Simulation summary

Ca5Pt4 [C2/m, No. 12], under biaxial strain of +2.25% in the (001) plane, other dimensions fixed
functional: SevenNet-0 (machine-learned potential)
E_strained − E_unstrained: 9.901 meV per atom
mean in-plane stress σ∥ (positive = tensile): 2.812 GPa

Ca2Ni3As [R-3m, No. 166], shear strain of +3.6% between the [0001] and [11-20] directions
functional: PET-MAD-S 1.6 (machine-learned potential)
E_strained − E_unstrained: 2.016 meV per atom
shearing stress (τ): 1.166 GPa

In4Te2SeS [R3m], +2.25% biaxial strain in the (0001) plane, other dimensions held
functional: rVV10
E_strained − E_unstrained: 7.269 meV per atom
mean in-plane stress σ∥ (positive = tensile): 1.498 GPa

RhSn2 [Cmce], +2% uniaxial strain along [100]
functional: DFT (r2SCAN)
E_strained − E_unstrained: 3.591 meV per atom
tension-positive uniaxial stress: 2.874 GPa

SnCd4Se4Te [R3m, No. 160], ε_biax = +1.6% in the (0001) plane
functional: PET-MAD-S 1.6 (machine-learned potential)
E_strained − E_unstrained: 3.719 meV per atom
mean in-plane stress σ∥ (positive = tensile): 1.486 GPa

Fe4Pd3Ni [I4/mmm, No. 139], ε_biax = -1.6% in the (001) plane
functional: SevenNet-l3i5 (machine-learned potential)
E_strained − E_unstrained: 5.158 meV per atom
mean in-plane stress σ∥ (positive = tensile): -4.096 GPa

Ti2Sn3S5Se5 [Cm, No. 8], ε_biax = +3% in the (001) plane
functional: r²SCAN+D3(BJ)
E_strained − E_unstrained: 17.39 meV per atom
mean in-plane stress σ∥ (positive = tensile): 3.897 GPa

ZnTl3AsSe4 [P1, No. 1], ε_biax = +1% in the (001) plane
functional: CHGNet 0.3.0 (machine-learned potential)
remark: doubtful: it relaxed to a cell whose proportions differ from the given one's by over 8%
E_strained − E_unstrained: 0.113 meV per atom
mean in-plane stress σ∥ (positive = tensile): 0.037 GPa

U3O8 [P-31m, No. 162], shear strain of +3.6% between the [1-100] and [11-20] directions
functional: CHGNet 0.3.0 (machine-learned potential)
E_strained − E_unstrained: 3.116 meV per atom
shearing stress (τ): 2.026 GPa

Ag2CeN2 [P-3m1, No. 164], ε_biax = +2.4% in the (0001) plane
functional: DFT (r2SCAN)
E_strained − E_unstrained: 9.663 meV per atom
mean in-plane stress σ∥ (positive = tensile): 4.430 GPa

Si3C2Sn [P3m1, No. 156], ε_biax = -0.75% in the (0001) plane
functional: MACE-MPA-0 (machine-learned potential)
E_strained − E_unstrained: 0.983 meV per atom
mean in-plane stress σ∥ (positive = tensile): -1.328 GPa

In3Ga3NP4As [P1], -1.5% biaxial strain in the (010) plane
functional: PET-OMAD-S+D3(BJ) (machine-learned potential)
E_strained − E_unstrained: 4.155 meV per atom
mean in-plane stress σ∥ (positive = tensile): -2.142 GPa

In3Ga4AlP8 [Pm, No. 6], shear strain of +6.75% between the [100] and [010] directions
functional: PET-OMAD-S (machine-learned potential)
E_strained − E_unstrained: 7.656 meV per atom
shearing stress (τ): 1.651 GPa

Cu2ZnSi2 [C2/m], +2% biaxial strain in the (001) plane
functional: HSEsol
remark: doubtful
E_strained − E_unstrained: 6.330 meV per atom

Fe3Pd5 [P4/mmm], -2.4% uniaxial strain along [100]
functional: PET-OMat-S (machine-learned potential)
E_strained − E_unstrained: 8.836 meV per atom
tension-positive uniaxial stress: -6.936 GPa

Sr3Hg2P4 [C2/m], +1% biaxial strain in the (010) plane
functional: DFT (PBEsol)
E_strained − E_unstrained: 1.437 meV per atom
mean in-plane stress σ∥ (positive = tensile): 0.995 GPa

InGa5Al2P2As6 [Fmm2, No. 42], ε_biax = -1.5% in the (001) plane
functional: PET-OMat-S (machine-learned potential)
E_strained − E_unstrained: 3.313 meV per atom
mean in-plane stress σ∥ (positive = tensile): -1.550 GPa

La5As4Bi [I4/mmm, No. 139], -1% axial strain in the [110] direction
functional: SevenNet-0 (machine-learned potential)
E_strained − E_unstrained: 1.138 meV per atom
tension-positive uniaxial stress: -1.190 GPa

Sr2SnO4 [P4_2/ncm, No. 138], -0.5% axial strain in the [001] direction
functional: rigid-ion Morse (force field)
remark: doubtful
E_strained − E_unstrained: 0.189 meV per atom
tension-positive uniaxial stress: -0.780 GPa

LuAgO2 [P63/mmc], +2.25% shear strain between [0001] and [1-100]
functional: DFT (r2SCAN)
E_strained − E_unstrained: 0.172 meV per atom
shearing stress (τ): 0.173 GPa

Hg4SrAs2 [R-3m, No. 166], -1.6% axial strain in the [11-20] direction
functional: DFT (PBEsol)
remark: doubtful
E_strained − E_unstrained: 0.560 meV per atom

chalcopyrite ZnGeAs2 [I-42d, No. 122], ε_biax = +2% in the (100) plane
functional: DFT (r2SCAN)
E_strained − E_unstrained: 6.279 meV per atom
mean in-plane stress σ∥ (positive = tensile): 2.175 GPa

In4GaAlN6 [P3], +1.5% shear strain between [11-20] and [1-100]
functional: DFT (r2SCAN)
E_strained − E_unstrained: 0.702 meV per atom
shearing stress (τ): 1.080 GPa

Fe5PtPdNi [Amm2, No. 38], ε_biax = +1% in the (001) plane
functional: EAM (force field)
E_strained − E_unstrained: 0.520 meV per atom
mean in-plane stress σ∥ (positive = tensile): 0.601 GPa